WNbSe4 (space group P2/m) was studied in rVV10, where its average distance from the Se site to its 3 nearest neighbors equals 2.613 angstrom.